DFT results

According to r²SCAN+rVV10, Re(0001) on top of MgF2(100) has a spacing of 2.29 Å.